Mn substituting for Co at the Σ11 (113)[1-10] symmetric tilt grain boundary in fluorite CoSi2, one solute atom per 0.94 nm² by RPBE (remark: not checked against measurements; the solute relaxes over 1 Å off that site) => segregation energy from a substitutional site in bulk CoSi2 (negative if bound) (most stable site) -0.99 eV